First-principles data

Sn<sub>3</sub>Se<sub>4</sub>S<sub>2</sub>, free-standing 2D crystal, +2% uniaxial strain in its plane, at right angles to a shortest lattice vector by DFT-r2SCAN → hole mass (harmonic mean over directions) 0.463 m_e, energy relative to the unstrained cell 3.191 meV/atom, uniaxial stress, positive in tension 1.231 N/m
InGaO<sub>3</sub> (R-3), +1.2% biaxial strain in the (0001) plane by DFT-PBEsol (remark: doubtful) → hole mass (harmonic mean over directions) 2.586 m_e
MgLaLuO4 (I4mm) by DFT-PBEsol (remark: doubtful) → hole mass (harmonic mean over directions) 2.102 m_e
Mg<sub>3</sub>SSe<sub>2</sub> (P-3m1) by DFT-r2SCAN → hole mass (harmonic mean over directions) 0.456 m_e
cubic K2TeCl6 (Fm-3m), at 2 GPa by DFT-r2SCAN → hole mass (harmonic mean over directions) 1.582 m_e
Pb2HfZrO6 (I4mm), +2% biaxial strain in the (110) plane, other dimensions held by DFT-r2SCAN (remark: doubtful) → hole mass (harmonic mean over directions) 0.633 m_e
GaAl<sub>5</sub>P<sub>3</sub>As<sub>3</sub> (P3m1) by DFT (LDA) → hole mass (harmonic mean over directions) 0.288 m_e
MgZn<sub>5</sub>O<sub>6</sub> (P-3m1), -2% uniaxial strain along [11-20] by DFT-PBE → hole mass (harmonic mean over directions) 1.060 m_e, energy relative to the unstrained cell 2.598 meV/atom, uniaxial stress, positive in tension -4.077 GPa
Ge<sub>2</sub>SSe (Pmn2<sub>1</sub>), -1.2% biaxial strain in the (010) plane by DFT (LDA) (remark: doubtful: the gap is so narrow that the bands may be inverted) → hole mass (harmonic mean over directions) 0.232 m_e
AlB<sub>5</sub>N<sub>6</sub> (P-62m), +3% uniaxial strain along [1-100], other dimensions held by DFT (LDA) → hole mass (harmonic mean over directions) 1.011 m_e, energy relative to the unstrained cell 18.95 meV/atom, uniaxial stress, positive in tension 21.23 GPa
Bi<sub>4</sub>Te<sub>3</sub>Se<sub>3</sub>, free-standing 2D crystal, +0.75% biaxial strain in its plane by DFT-PBE (remark: doubtful) → hole mass (harmonic mean over directions) 1.372 m_e
MgZnSi<sub>2</sub>O<sub>6</sub> (Cm), -1% uniaxial strain along [010] by optB88-vdW (remark: doubtful) → hole mass (harmonic mean over directions) 2.041 m_e
GaCdInO4 (R3m) by DFT (LDA) → hole mass (harmonic mean over directions) 1.032 m_e
Na4AgCl5 (Immm), -1.5% uniaxial strain along [010] by DFT (LDA) (remark: doubtful) → hole mass (harmonic mean over directions) 1.552 m_e
InAl<sub>2</sub>As<sub>3</sub> (P3m1) by DFT (LDA) → hole mass (harmonic mean over directions) 0.164 m_e
Ge<sub>3</sub>SiO<sub>8</sub> (C2), +2% biaxial strain in the (001) plane, other dimensions held by DFT (LDA) → hole mass (harmonic mean over directions) 2.564 m_e, energy relative to the unstrained cell 0.751 meV/atom, mean in-plane stress, positive in tension 0.807 GPa